First-principles data

Q: What does MACE-MPA-0+D3(BJ) (machine-learned potential) give for a neutral tellurium-on-selenium antisite (Te_Se) (site 2 of 3) in orthorhombic Mo2Se3Te (space group Pmn2_1) (24-site supercell, all Δμ = 0 relative to the elemental phases)?
A: The formation energy is 0.7 eV.